Calculated properties

Q: What does DFT (PBEsol) give for Mn at the coincidence interface of Ir(111) with TiN(001) (one solute atom per 1.02 nm², matched at 16:11 surface cells, rotated by 4.3°, TiN strained by 3.6% and 0.3%) (remark: not checked against measurements; an idealized interface, with no sites tried inside the TiN)?
A: The min E_seg vs. substitutional solute in bulk Ir (E_seg < 0: segregation favored) is 0.07 eV.

Q: What does rev-vdW-DF2//r2SCAN+rVV10 give for the reaction O-H* + O-SiH(NMe2)2* → (O)2SiH(NMe2)* + HNMe2 (later ligand exchange; following O-H* + SiH(NMe2)3 → O-SiH(NMe2)2* + HNMe2; the grafted Si is bonded to one O of the surface) on hydroxylated m-HfO2(001) surface with 7.6 nm⁻² of bridging OH (periodic cell with a 1.06 nm² cross section) (remark: not checked against measurements; the by-product is still bonded)?
A: The energy change to the adsorbed products, before desorption is 0.25 eV and the desorption energy of the gaseous byproduct is 0.67 eV.

Q: What does DFT (PBEsol) give for the band of the O-H stretch of OH bonded to Hf and Si (one mode per cell) at the reacting site after the step O-Hf(NEtMe)(OH)2* + H2O → O-Hf(OH)3* + HNEtMe (earlier: Hf(NEtMe)4 binds at O-H and loses NEtMe as HNEtMe, then H2O replaces the grafted group's NEtMe with OH, releasing HNEtMe (twice)) on α-cristobalite SiO2(101) surface with 4.9 single silanol groups per nm² (lateral cell size 1.6 nm²) (remark: the product may have lower forms)?
A: The average length of the stretching bonds is 0.982 angstrom.

Q: What does PBE0-D3(BJ)//ωB97X-D3(BJ) give for the gas-phase protolysis Zr(N(CH3)2)4 + HI → Zr(N(CH3)2)3I + HN(CH3)2 (remark: the same calculation in ωB97M-V missed its lab check on transition metals' reaction enthalpies)?
A: The H(products) − H(reactants) at 298 K is -120.5 kJ/mol.

Task: estimate the harmonic transition-state theory on RPBE//rev-vdW-DF2 result for *Ir(CH2CHCH2)3 → *Ir(CH2CHCH2)2(CH2CCH2) + *H on NH*-precovered Ir(111), 3.7 NH* nm⁻² (simulation cell of 1.61 nm² in the surface plane) (remark: counts from the reactant's rearranged layer; the top may be too high, as its layer is in a higher form than the reactant's; the search may have missed a lower arrangement of the layer; the barrier may be too low, as DFT didn't follow the whole path; any barrier to entering the layer is left out; may be too fast, as any rise to the separated fragments isn't counted).
Answer: log10(sr) at 300 °C, with sr the reactive sticking coefficient without blocking by the layer -19.0

Task: estimate the HSE06 on r2SCAN geometries result for Cl_i at the core of the vacancy-type Frank partial dislocation in Si [Fd-3m] (Burgers vector 1/3⟨111⟩, line along ⟨110⟩, fault plane (111), core structure: 5/7 ring, with every atom fourfold, one defect per 15.4 Å of line) (remark: the same calculation in r2SCAN missed its lab check).
Answer: dislocation binding energy for a Fermi level 0.17 eV above the valence band maximum, positive if attractive 2.21 eV and dislocation binding energy for a Fermi level 0.92 eV above the valence band maximum, positive if attractive 2.47 eV

Q: What does ωB97M-V/SMD//B3LYP-D4 give for Si–N bond cleavage by aqueous OH⁻ in the silicon nitride cluster model Si(NH2)2F-NHSiH3 (6 additional explicit H₂O, etchant at 1 mol L⁻¹, associative reaction path) (remark: this method missed its lab check; ωB97M-V's Si-N barriers are far below those from measured etch rates)?
A: The contribution of the gas-phase electronic energy to Δ‡G at T = 25 °C is -64.3 kJ/mol, the continuum solvation contribution to ΔG‡ at 25 °C is 43.7 kJ/mol, the zero-point component ΔE_ZPE of the Gibbs activation energy at 25 °C is 11.6 kJ/mol, the thermal enthalpy part of the Gibbs energy barrier at 25 °C is -1.2 kJ/mol and the entropic contribution (−TΔS‡) to the Gibbs free energy of activation at 25 °C is 55.0 kJ/mol.

Task: estimate the PBEsol on HSE06 geometries result for Cr on Si's site in Si2N2O [Cmc21] (charge 0, spin 1, about C1 symmetry, nucleus: O with 1 Si at 1.63 Å and 1 Cr at 1.73 Å, 1.73 Å from the atom with the most spin).
Answer: isotropic part of the ¹⁷O hyperfine tensor 2.79 MHz, ¹⁷O dipolar hyperfine coupling T (A∥ = a_iso + 2T) 1.72 MHz, eQV_zz/h at the ¹⁷O nucleus -3.20 MHz and ∫(ρ↑ − ρ↓) dV over the atom's Voronoi cell 0.025 electrons

Q: What does r2SCAN+rVV10 give for the band of the Co-C stretch of C bonded to Co, O and three Rh (mixed with the skeletal bend at Rh bonded to C, O and 9 Rh; the lower in wavenumber of 2 such; one mode per cell) at the reacting site after the step CoCp(CO)2 → Co(C5H5)(CO)* + CO* on Rh(111) with no preadsorbed species (lateral cell size 1.0 nm²) (remark: such values missed their lab check in r2SCAN+rVV10; the product may have lower forms)?
A: The harmonic vibrational wavenumber ν̃ is 466 cm⁻¹ and the ω_harm (D in place of H) is 465 cm⁻¹.

Q: What does r2SCAN meta-GGA give for a Ga atom (bonded to 4 O; 2.54 Å from the defect) at an O vacancy holding one H (charge -1; as H on metal; the missing O was bonded to 1 In and 2 Ga; nearest metals Ga at 1.4 Å, Ga at 1.6 Å, In at 2.4 Å, Ga at 2.8 Å and Ga at 3.4 Å) in amorphous In-Ga oxide (In:Ga = 1:5) (remark: not checked against measurements; a learned potential made the glass; metals trap two of the electrons, and in HSE06 such forms are almost never as stable as charge +1; without the cell's charged background, about 0.2 eV higher per unit of positive charge; with the core hole its sign may differ)?
A: The initial-state gallium 1s core-electron binding energy minus its mean value in the film without defects is -0.30 eV and the initial-state chemical shift of the Ga 1s XPS binding energy from the same atom's defect-free value is -0.08 eV.

Task: estimate the r2SCAN + one-dimensional multiphonon theory with HSE06 coupling result for the (Vac_Al–Ga_Al) defect complex in AlN (total magnetic moment 3 μB for q = 0 and 2 μB for q = -1) (remark: other routes probably dominate; such values missed their lab check badly, and real capture can be far faster).
Answer: σp (direct multiphonon, 300 K, q = -1) 2.1e-17 cm²

Q: What does PBEsol on HSE06 geometries give for the Co_Al defect in alpha-Al2O3 (charge +1, spin 1/2, about C3 symmetry, nucleus: Al with 6 O at 1.84 to 1.98 Å, 2.8 Å from the atom with the most spin, mean of 3 alike)?
A: The ∫(ρ↑ − ρ↓) dV over the atom's Voronoi cell is 0.001 electrons.

Task: estimate the PBEsol on HSE06 geometries result for the (Hf_Y–Hf_Y) defect complex in cubic Y2O3 (charge -1, spin 1/2, on the Y site with 6 O at a mean 2.28 Å and the Y site with 6 O at a mean 2.28 Å, about C1 symmetry, nucleus: O with 4 Y at 2.23 to 2.34 Å, 2.27 Å from the atom with the most spin).
Answer: isotropic part of the ¹⁷O hyperfine tensor -12.9 MHz, ¹⁷O dipolar hyperfine coupling T (A∥ = a_iso + 2T) -2.34 MHz, eQV_zz/h at the ¹⁷O nucleus -0.61 MHz and ∫(ρ↑ − ρ↓) dV over the atom's Voronoi cell 0.050 electrons

Q: What does LAK on r2SCAN geometries give for crystalline Si3Ge (P-4m2) with 7.5×10²⁰ cm⁻³ of Ti impurities at 6.25% Ge-site occupancy (non-SOC calculation, ordered alloy host at its undoped r2SCAN lattice constants, periodic neutral impurity array) (remark: not checked against measurements)?
A: The mean energy of the Ti d level in the valence band (above the valence band edge) is -0.73 eV, the bottom of the Ti d level in the valence band (above the valence band edge) is -0.98 eV, the top of the Ti d level in the valence band (above the valence band edge) is -0.24 eV, the filling of the Ti d level in the valence band is 100 % and the share on Ti of the Ti d level in the valence band is 28 %.

Task: estimate the harmonic transition-state theory on rev-vdW-DF2 result for the reaction MoOI3* → MoOI2* + I* on Si-terminated Mo5Si3(110) (remark: this method missed its lab check on barriers; the barrier may be too low, as DFT didn't follow the whole path).
Answer: log10 of the forward rate coefficient in s⁻¹ at 200 °C 9.5, log10 of the forward rate coefficient in s⁻¹ at 300 °C 10.1, log10 of the forward rate coefficient in s⁻¹ at 400 °C 10.5 and log10 of the reverse reaction rate per site in s⁻¹ at unit coverages and 300 °C 1.3

Q: What does DFT (PBEsol) give for Zn6 on θ-TaN(0001) terminated by a full NH layer in place of the next N (most stable configuration found, no reaction with the surface) (remark: the same calculation in r2SCAN+rVV10 missed its lab check; a larger cell may hold a lower, longer shape; an idealized termination)?
A: The binding energy of one atom to the rest of the adsorbed cluster, relative to an isolated adatom (positive if bound) is 1.08 eV.